First-principles data

SiCl4 adsorbed on Si-terminated MnP-type RhSi(011) (axes b < a < c) precovered with 20.2 Rh per nm², 1.58 nm² cell
functional: r2SCAN+rVV10//rev-vdW-DF2
remark: the same calculation in rev-vdW-DF2 missed its lab check on clean surfaces; it binds differently on the clean surface
change in adsorption energy from the clean surface (positive if weaker): -0.58 eV

MoF6 adsorbed on Si-terminated tetragonal MoSi2(112) precovered with 7.3 F per nm², 1.24 nm² cell
functional: rev-vdW-DF2
remark: this method missed its lab check on clean surfaces; the surface itself rearranges; the layer rearranges into a higher form than its reference, and a lower one may exist; a ligand has nearly left the adsorbed molecule; may include a further rebuilding of the surface
change in adsorption energy from the clean surface (positive if weaker): 1.55 eV

CH3 adsorbed on Ir(211) precovered with 1.6 hfac per nm², 1.82 nm² cell, hfac: hexafluoroacetylacetonate
functional: rev-vdW-DF2
remark: this method missed its lab check on clean surfaces; the clean surface's cell may differ in width
change in adsorption energy from the clean surface (positive if weaker): -0.04 eV

SiH3Cl on Co/Si-terminated CoSi(100) + 3.2 Me-amd/nm² precoverage, 1.56 nm² cell, Me-amd: N,N'-dimethylacetamidinate
functional: rev-vdW-DF2
remark: this method missed its lab check on clean surfaces; the surface itself rearranges; the layer rearranges into a higher form than its reference, and a lower one may exist; it may split as it lands; the layer has a lower arrangement that the search missed; the clean surface's cell may differ in width
change in adsorption energy from the clean surface (positive if weaker): 1.04 eV

Ru(chd)(CO)3 adsorbed on Ru(10-15) precovered with 1.2 chd per nm², 1.69 nm² cell, chd: 1,3-cyclohexadiene
functional: rev-vdW-DF2
remark: this method missed its lab check on clean surfaces; an adsorbed state may be short-lived; it may split as it lands
change in adsorption energy from the clean surface (positive if weaker): 0.55 eV

MoOCl4 adsorbed on silicon-terminated Mo3Si(110) after deposition of 8.9 at./nm² of silicon, 1.35 nm² surface supercell
functional: optB88-vdW//rev-vdW-DF2
remark: the same calculation in rev-vdW-DF2 missed its lab check on clean surfaces; an adsorbed state may be short-lived; it may split as it lands; it binds differently on the clean surface
change in adsorption energy from the clean surface (positive if weaker): 1.26 eV

SiH2I2 adsorbed on Si-terminated PtSi(011) (axes b < a < c) precovered with 6.3 I per nm², 1.58 nm² surface supercell
functional: rev-vdW-DF2
remark: this method missed its lab check on clean surfaces; the surface itself rearranges; it binds differently on the clean surface
change in adsorption energy from the clean surface (positive if weaker): 0.15 eV

SiH2Cl on Ni/Si-terminated NiSi(111) + 1.9 Me-amd/nm² precoverage, 1.54 nm² cell, Me-amd: N,N'-dimethylacetamidinate
functional: RPBE//rev-vdW-DF2
remark: the same calculation in rev-vdW-DF2 missed its lab check on clean surfaces; the layer rearranges into a higher form than its reference, and a lower one may exist; the search may have missed a lower arrangement of the layer; the clean surface's cell may differ in width
change in adsorption energy from the clean surface (positive if weaker): -0.38 eV

MoO2Cl2 adsorbed on Mo(321) precovered with 7.2 Cl per nm², 1.11 nm² cell
functional: r2SCAN+rVV10//rev-vdW-DF2
remark: the same calculation in rev-vdW-DF2 missed its lab check on clean surfaces; the layer rearranges into a higher form than its reference, and a lower one may exist; an adsorbed state may be short-lived; it may split as it lands
change in adsorption energy from the clean surface (positive if weaker): 2.90 eV

N2H4 adsorbate on Rh(211) with an existing adlayer of 1.7 C5H4Me per nm², 1.78 nm² surface supercell
functional: r2SCAN+rVV10//rev-vdW-DF2
remark: the same calculation in rev-vdW-DF2 missed its lab check on clean surfaces; the layer has a lower arrangement that the search missed; the slab's lower magnetic state isn't used; the clean surface's cell may differ in width
change in adsorption energy from the clean surface (positive if weaker): 0.30 eV

Cu(acac)2 adsorbed on Al-terminated θ-CuAl2(001) precovered with 2.7 CH3CH(CH2)CH3 per nm², 1.83 nm² cell, acac: acetylacetonate
functional: rev-vdW-DF2
remark: this method missed its lab check on clean surfaces; the surface itself rearranges; the layer rearranges into a higher form than its reference, and a lower one may exist; it may split as it lands; the search may have missed a lower arrangement of the layer; the clean surface was searched harder than the layer
change in adsorption energy from the clean surface (positive if weaker): 0.22 eV

CH3 adsorbed on Al/Sc-terminated Al3Sc(111) precovered with 3.0 (Cp) per nm², 2.03 nm² cell
functional: rev-vdW-DF2
remark: this method missed its lab check on clean surfaces; the surface itself rearranges; may include a further rebuilding of the surface; the clean surface's cell may differ in width
change in adsorption energy from the clean surface (positive if weaker): 0.17 eV

SiHI2 adsorbate on Si-terminated NbSi2(10-12) bearing 9.1 Cl atoms nm⁻², 1.53 nm² surface supercell
functional: r2SCAN+rVV10//rev-vdW-DF2
remark: the same calculation in rev-vdW-DF2 missed its lab check on clean surfaces; the surface itself rearranges; the layer rearranges into a higher form than its reference, and a lower one may exist; an adsorbed state may be short-lived; the layer has a lower arrangement that the search missed; the search may have missed a lower arrangement of the layer; may include a further rebuilding of the surface
change in adsorption energy from the clean surface (positive if weaker): 1.16 eV

C2 adsorbate on the CoAl(110) slab with mixed Al–Co termination and a pre-existing Al adlayer of 14.3 atoms/nm², 0.91 nm² surface supercell
functional: r2SCAN+rVV10//rev-vdW-DF2
remark: the same calculation in rev-vdW-DF2 missed its lab check on clean surfaces; an adsorbed state may be short-lived; the program warned about an electronic state; the slab's lower magnetic state isn't used
change in adsorption energy from the clean surface (positive if weaker): 0.37 eV

RuCl2(CO)3(ads) on RuAl(100) (Al-term., 1.9 CH3CH(CH2)CH3/nm² preadsorbed), 1.07 nm² surface supercell
functional: RPBE//rev-vdW-DF2
remark: the same calculation in rev-vdW-DF2 missed its lab check on clean surfaces; it may split as it lands; an adsorbed state may be short-lived
change in adsorption energy from the clean surface (positive if weaker): 0.49 eV

Si3H8 adsorbed on Si-terminated TaSi2(10-12) precovered with 11.8 Si per nm², 1.53 nm² cell
functional: RPBE//rev-vdW-DF2
remark: the same calculation in rev-vdW-DF2 missed its lab check on clean surfaces; an adsorbed state may be short-lived; it may split as it lands; the clean surface was searched harder than the layer; it binds differently on the clean surface
change in adsorption energy from the clean surface (positive if weaker): 0.53 eV

Co(iPr-amd)2 adsorbed on Si-terminated CoSi2(111) precovered with 6.1 Co per nm², 1.49 nm² cell, iPr-amd: N,N'-diisopropylacetamidinate
functional: rev-vdW-DF2
remark: this method missed its lab check on clean surfaces; the program warned about an electronic state; it binds differently on the clean surface
change in adsorption energy from the clean surface (positive if weaker): -1.24 eV

TiCl4 adsorbed on aluminum-terminated Al3Ti(110) after deposition of 17.1 at./nm² of aluminum, 1.4 nm² surface supercell
functional: RPBE//rev-vdW-DF2
remark: the same calculation in rev-vdW-DF2 missed its lab check on clean surfaces; includes a transfer of charge that depends on the cell, and is probably overstated; it binds differently on the clean surface
change in adsorption energy from the clean surface (positive if weaker): 1.23 eV